| Crystal | Space group | Case | Theory | Remark | Result |
|---|---|---|---|---|---|
| CoCl2(10-14) with a single extra CoCl2 formula unit | - | added Co atom (originally bonded to 4 Cl) carrying 1 OCH3 (the surface has 1 Cl fewer), surface unit cell of 1.49 nm² | r2SCAN+rVV10 | - | Bader charge of the Co atom 1.14 e; total ligand charge by Bader partitioning -0.60 e; outward displacement Δz of the cobalt atom 0.35 Å; shortest cobalt–surface bond length 2.18 Å; number of surface atoms still bonded to the Co atom 3 |
| MgZnO2 | Pmc21 | Co on Zn's site, an ordered alloy | DFT (r2SCAN) | - | Bader charge of the Co atom in charge state +2 1.74 e; Bader charge of the Co atom in charge state +1 1.59 e; Bader charge of the Co atom in charge state 0 1.26 e |
| InAl3As4 | P-43m | Co substitutional on Al (CoAl), ordered alloy | DFT (r2SCAN) | this charge state isn't settled | Bader charge of the Co atom in charge state 0 0.52 e |